Simulation summary

Tl2ZnO2Cl4 (C2/m)
functional: r2SCAN+rVV10
ρ: 5.91 g/cm3
formation energy ΔE$_{cp}$ relative to the most competing phases: -1 meV per atom
cohesive energy per atom: 3.01 eV/atom

CaFeIrSi$_2$ (I$\bar{4}$m2, #119), no spin
functional: DFT (r2SCAN)
ρ: 7.15 g/cm3
cohesive energy per atom: 5.29 eV/atom
D(E$_F$): 0.67 per eV per atom

ErRh4B4 (I41/acd)
functional: DFT (r2SCAN)
ρ: 9.98 g/cm3
formation energy ΔE$_{cp}$ relative to the most competing phases: 21 meV per atom
D(E$_F$): 0.52 per eV per atom

Ba$_2$ZnMoO$_6$ (Fm$\bar{3}$m, #225)
functional: DFT (r2SCAN)
ρ: 6.62 g/cm3
formation energy ΔE$_{cp}$ relative to the most competing phases: -6 meV per atom
cohesive energy per atom: 5.41 eV/atom

PdPt$_6$Ga$_2$ (P6$_3$/mcm, #193)
functional: DFT-PBEsol
ρ: 17.70 g/cm3
D(E$_F$): 0.77 per eV per atom

bcc Hf
functional: DFT-PBE
ρ: 13.30 g/cm3
cohesive energy per atom: 6.23 eV/atom
D(E$_F$): 1.85 per eV per atom
measured: density 12.61 g/cm³ (bcc, 2273 K); Hf (P63/mmc): cohesive energy 619.2 kJ/mol (enthalpy of atomisation)

shandite-type Ni$_3$Tl$_2$S$_2$
functional: DFT-PBE
ρ: 8.60 g/cm3
formation energy ΔE$_{cp}$ relative to the most competing phases: 7 meV per atom
cohesive energy per atom: 3.76 eV/atom
D(E$_F$): 0.71 per eV per atom

KAgCa2Br6 (Cmc21)
functional: r2SCAN+rVV10
ρ: 3.88 g/cm3
formation energy ΔE$_{cp}$ relative to the most competing phases: 21 meV per atom
cohesive energy per atom: 3.60 eV/atom

BaCu2O2 (I41/amd)
functional: r2SCAN+rVV10
ρ: 6.08 g/cm3
formation energy ΔE$_{cp}$ relative to the most competing phases: 7 meV per atom
cohesive energy per atom: 4.76 eV/atom

IrIn$_2$ (Fm$\bar{3}$m, #225)
functional: DFT-PBE
ρ: 10.61 g/cm3
formation energy ΔE$_{cp}$ relative to the most competing phases: -11 meV per atom
cohesive energy per atom: 4.14 eV/atom
D(E$_F$): 0.53 per eV per atom

SmNi₄Sb (Cmmm, No. 65)
functional: DFT-PBEsol
ρ: 9.38 g/cm3
D(E$_F$): 0.78 per eV per atom

CrO(OH) (Cmc2$_1$, #36)
functional: r2SCAN+U+rVV10
ρ: 4.01 g/cm3
formation energy ΔE$_{cp}$ relative to the most competing phases: 21 meV per atom
measured: CrO(OH) (bracewellite, Pnma): density 4.47 g/cm³ (single crystal)

Y$_2$O$_2$(SeO$_3$) (Pnma, #62)
functional: r2SCAN+rVV10
ρ: 4.76 g/cm3
formation energy ΔE$_{cp}$ relative to the most competing phases: 15 meV per atom
cohesive energy per atom: 6.04 eV/atom

InGaTe$_5$ (I$\bar{4}$, #82)
functional: r2SCAN+rVV10
ρ: 5.92 g/cm3
formation energy ΔE$_{cp}$ relative to the most competing phases: 5 meV per atom
cohesive energy per atom: 2.89 eV/atom

Bi$_2$Hg$_5$Si$_4$F$_{36}$ (P$\bar{3}$, #147)
functional: DFT (r2SCAN)
ρ: 5.89 g/cm3
formation energy ΔE$_{cp}$ relative to the most competing phases: 2 meV per atom
cohesive energy per atom: 3.69 eV/atom

LaSn2O3I (Pmma)
functional: r2SCAN+rVV10
ρ: 6.37 g/cm3
formation energy ΔE$_{cp}$ relative to the most competing phases: 89 meV per atom
cohesive energy per atom: 5.10 eV/atom